r2SCAN predicts that interstitial He in ZnTi6N4 (Cmcm) has a binding energy of an extra helium atom to the host lattice of -3.38 eV, a relaxation volume of one He interstitial of 3.6 Å^3 and a change in total cell magnetisation on addition of one helium atom of 0.00 Bohr magnetons.

r2SCAN predicts that Sc3NiAl3Si2 (P-62m, #189) has a modulus of elasticity in shear of 85 GPa and an elastic modulus (E) of 205 GPa.

HSE06 gives TiSnO4 (P2/c, #13) a computed band gap of 4.42 eV.

r2SCAN gives the Ba6Y2Al4O15 (101) surface (P2/c, #13) an ionization energy of 4.10 eV.

r2SCAN+D4 gives the (001) surface of Ta3Te2 (P-4m2) a work function Φ of 4.68 eV.

r2SCAN predicts that Th2NiP2 (P6_3/mmc, #194) has a cell volume per atom of 20.9 Å³ per atom.

r2SCAN gives the Zr2Fe3Si (21-30) surface (P6_3/mmc, #194) an E_surf of 2.43 J/m^2.

r2SCAN+rVV10 predicts that the YNi2Ga (110) surface (Pnma, #62) (nonmagnetic calculation) has a work function Φ of 4.10 eV.

r2SCAN gives HfZrN (P-3m1, #164) a magnetic moment of 0.00 Bohr magnetons per atom.

r2SCAN predicts that ScNiZn (Cmcm, #63) has a K0 of 115 GPa.

r2SCAN gives ordered Sr2MnGe1.75Si0.25OS6 (Cm, #8) a K0 of 46 GPa.

r2SCAN predicts that the (111) surface of Nb4CrSi3 (I4/mcm) has an E_surf of 2.39 J/m^2.

r2SCAN predicts that the Rb8Na15AgSb8Se32 (301) surface (I-4, #82) (remark: perhaps lowered by a distortion) has an E_surf of 0.27 J/m^2.

r2SCAN gives MgAl10O16 (Cm, #8) a ΔEf of -3.24 eV/atom.

BEEF-vdW, on RPBE's structures predicts that the (105) surface of TaNb4C5 (Immm) has a H adsorption energy (BEEF-vdW) of 0.13 eV, a N adsorption energy (BEEF-vdW) of -0.19 eV and a BEEF-vdW adsorption energy of H relative to that of N of 0.32 eV.

r2SCAN predicts that the Zr3O (0001) surface (R32, #155) (slab: large) has an E_ads(F) from r2SCAN of -3.054 eV.

r2SCAN gives Bi2Mn2O7 (Fd-3m, #227) a site magnetic moment (max.) of 2.50 Bohr magnetons, a saturation magnetic polarisation Js of 0.00 T and an energy advantage of parallel spin alignment over the best alternative arrangement of -25 meV per magnetic atom.

revTPSS predicts that Fe2Zn5 (P4/mbm, #127) (remark: the magnetic order is undecided) has a site magnetic moment (max.) of 1.84 Bohr magnetons, a saturation magnetic polarisation Js of 0.40 T, a spin polarization ratio at the Fermi energy (absolute value) of 8 % and an energy advantage of parallel spin alignment over the best alternative arrangement of 5 meV per magnetic atom.

r2SCAN predicts that Zn3FeSn4P16O48 (P2, #3) has a cell volume per atom of 13.3 Å³ per atom.

r2SCAN gives Sc4IrPt2 (R-3m) a cell volume per atom of 19.2 Å³ per atom.

r2SCAN gives NaBaMn4As4 (P4/mmm) (elements: metals) an energy cost of the most favourable interchange of two atoms of different species of 0.04 eV.

r2SCAN predicts that LaYCu3 (Cmcm, #63) has a ΔEf of -0.20 eV/atom.

r2SCAN gives Co2Pd4As3 (Amm2, #38) a calculated density of 10.06 g/cm^3, an E_compound − E_competing phases of 49 meV per atom, an E_coh of 4.09 eV/atom and a total density of states (TDOS) at EF of 0.32 per eV per atom.

HSE06 gives TiSn2O4 (P4_2/mbc, #135) a ΔEf of -2.06 eV/atom.

r2SCAN gives cubic perovskite strontium ferrate(IV) a cell volume per atom of 11.2 Å³ per atom.

vdW-DF3-opt2 predicts that monoclinic gallium telluride (C2/m, #12) has a work function difference ΔΦ between the two faces of a free-standing layer of 0.00 eV.

r2SCAN gives the Ca2(CN2)F2 (0001) surface (P-3m1, #164) an ionization energy of 5.72 eV.

r2SCAN+rVV10 predicts that K5AgO2Se (P4/mmm, #123) has a magnetic moment of 0.00 Bohr magnetons per atom.

r2SCAN predicts that ZnSb2O6 (P42/mnm) has a magnetic moment of 0.00 Bohr magnetons per atom.

r2SCAN+U+rVV10 predicts that NiUO4 (Imma, #74) has a site magnetic moment (max.) of 1.68 Bohr magnetons, a saturation magnetic polarisation Js of 0.00 T and an energy advantage of parallel spin alignment over the best alternative arrangement of -3 meV per magnetic atom.

r2SCAN predicts that BaTeO4 (P21/c) has a K0 of 56 GPa.

HSE06, as a correction to r2SCAN+rVV10 predicts that the tetradymite Bi14Te13S8 (0001) surface has an IP (HSE06) of 5.09 eV and an E_vac − E_CBM (HSE06, most stable face) of 4.50 eV.